Calculated properties

- amorphous SiO2 surface bearing 4.1 OH groups per nm², reaction O-H* + Hf(NMe2)4 → O-Hf(NMe2)3* + HNMe2 (Hf(NMe2)4 = tetrakis(dimethylamido)hafnium) at a full inhibitor layer of trimethoxy(propyl)silane (bound by Si(nPr)(OMe)3 + H* → SiC5H13O2* + CH4O; 2.8 per nm²), less one molecule per cell,, 1.45 nm² cell: HSE06-D3(BJ)//r2SCAN+rVV10 (remark: not checked against measurements; one patch of a glass that a learned potential made; the slab has a lower form) TS energy relative to separated reactants -0.75 eV, ΔE‡ (from the adsorbed state) 0.12 eV, reaction energy before product desorption, relative to the separated reactants -1.77 eV, reaction energy from the separated reactants to the separated products -1.13 eV
- amorphous HfO2 surface bearing 6.7 OH groups per nm², reaction O-H* + Hf(NMe2)4 → O-Hf(NMe2)3* + HNMe2 (Hf(NMe2)4 = tetrakis(dimethylamido)hafnium) at a full inhibitor layer of 3-hexyne (bound by hexyne + H* → C6H11*; 2.5 per nm²), 1.19 nm² cell: optB88-vdW//r2SCAN+rVV10 (remark: not checked against measurements; a surface atom is drawn up, over an unknown barrier; an unconfirmed saddle; one patch of a glass that a learned potential made; the top may be a constrained point on the way into the layer) TS energy relative to separated reactants 0.52 eV, ΔE‡ (from the adsorbed state) 1.53 eV, increase in TS energy caused by the inhibitor, relative to the uninhibited surface, each at its best site 2.53 eV
- clean Ru(0001), reaction [C4H9S]* + Ta(NMe2)5 → NMe2* + [C4H9S]Ta(NMe2)4 (Ta(NMe2)5 = pentakis(dimethylamido)tantalum) at a full inhibitor layer of butanethiol (bound by BuSH → C4H9S* + ½ H2; 5.7 per nm²), less one molecule per cell,, 1.57 nm² cell: r2SCAN+rVV10 (remark: not checked against measurements; a structure isn't fully relaxed; an inhibitor lifts off the surface, over an unknown barrier; from a constrained structure, not a true saddle) TS energy relative to separated reactants 5.77 eV, ΔE‡ (from the adsorbed state) 6.47 eV
- a-Si3N4 with 4.3 NH2/nm² and 4.3 NH/nm², reaction N-H* + Ru(EtCp)2 → N-Ru(EtCp)* + EtCpH (Ru(EtCp)2 = bis(ethylcyclopentadienyl)ruthenium) at a full inhibitor layer of 2,2,6,6-tetramethyl-3,5-heptanedione (enol) (bound by Hthd + NH2* → C11H19O2* + NH3; 1.7 per nm²), 1.16 nm² cell: rev-vdW-DF2//r2SCAN+rVV10 (remark: not checked against measurements; from a constrained structure, not a true saddle; its edge-sharing tetrahedra may be unusually reactive; one patch of a glass that a learned potential made; the slab has a lower form) TS energy relative to separated reactants 7.65 eV, ΔE‡ (from the adsorbed state) 8.38 eV, increase in TS energy caused by the inhibitor, relative to the uninhibited surface, each at its best site 6.02 eV
- bare W(110), reaction [C4H7O]* + Ru(EtCp)2 → EtCp* + [C4H7O]Ru(EtCp)* (Ru(EtCp)2 = bis(ethylcyclopentadienyl)ruthenium) at a full inhibitor layer of butanal (bound by butanal → C4H7O* + ½ H2; 4.0 per nm²), 1.48 nm² cell: optB88-vdW//r2SCAN+rVV10 (remark: not checked against measurements; from a constrained structure, not a true saddle) TS energy relative to separated reactants 4.86 eV, ΔE‡ (from the adsorbed state) 5.75 eV
- bare TiN(100), reaction [C5H7O2]* + Mo(MeCp)(CO)2(NO) → [C5H7O2]Mo(MeCp)(CO)(NO)* + CO (Mo(MeCp)(CO)2(NO) = dicarbonyl(methylcyclopentadienyl)(nitrosyl)molybdenum) at a full inhibitor layer of acetylacetone (enol) (bound by Hacac → C5H7O2* + ½ H2; 3.4 per nm²), less one molecule per cell,, 1.78 nm² cell: r2SCAN+rVV10 (remark: not checked against measurements; an unconfirmed saddle) TS energy relative to separated reactants 1.40 eV, ΔE‡ (from the adsorbed state) 1.99 eV
- bare Cu(111), reaction [C6H5N]H* + SiH3(NiPr2) → [C6H5N]SiH3* + HNiPr2 (SiH3(NiPr2) = (diisopropylamino)silane) at a full inhibitor layer of aniline (bound by aniline → C6H6N* + ½ H2; 5.4 per nm²), 1.48 nm² cell: optB88-vdW//r2SCAN+rVV10 (remark: not checked against measurements; from a constrained structure, not a true saddle) TS energy relative to separated reactants 6.18 eV, ΔE‡ (from the adsorbed state) 6.77 eV
- bare Mo(110), reaction MoO2Cl2 → MoO2Cl* + Cl* at a full inhibitor layer of acetylacetone (enol) (bound by Hacac → C5H7O2* + ½ H2; 3.3 per nm²), 1.54 nm² cell: optB88-vdW//r2SCAN+rVV10 (remark: not checked against measurements; an unconfirmed saddle) TS energy relative to separated reactants 0.51 eV
- amorphous Al2O3 surface bearing 7.2 OH groups per nm², reaction O-H* + AlMe2(OiPr) → O-AlMe2* + iPrOH (AlMe2(OiPr) = isopropoxodimethylaluminium) at a full inhibitor layer of acetic acid (bound by AcOH + OH* → C2H3O2* + H2O; 5.4 per nm²), less one molecule per cell,, 1.11 nm² cell: r2SCAN+rVV10 (remark: not checked against measurements; one patch of a glass that a learned potential made; the reference layer relaxed to a lower form; the slab has a lower form) TS energy relative to separated reactants 0.02 eV, ΔE‡ (from the adsorbed state) 1.71 eV, increase in TS energy caused by the inhibitor, relative to the uninhibited surface, each at its best site 2.43 eV, reaction energy before product desorption, relative to the separated reactants -0.78 eV, reaction energy from the separated reactants to the separated products -0.58 eV
- hydroxylated monoclinic ZrO2(-111), with 4.5 bridging OH per nm², reaction O-H* + MoO2Cl2 → O-MoO2Cl* + HCl, 1.33 nm² cell: ωB97M-V//r2SCAN+rVV10 (remark: r2SCAN+rVV10 missed its lab check on barriers; a higher saddle may lie on the way; the saddle covers only part of the step) TS energy relative to separated reactants -2.15 eV
- bare C54-TiSi2(001) slab, reaction SiMe3(NMe2) → C5H14NSi* + H* (by C-H scission; SiMe3(NMe2) = (dimethylamino)trimethylsilane), 1.57 nm² cell: RPBE//r2SCAN+rVV10 (remark: r2SCAN+rVV10 missed its lab check on barriers; the slab has a lower form) TS energy relative to separated reactants 1.38 eV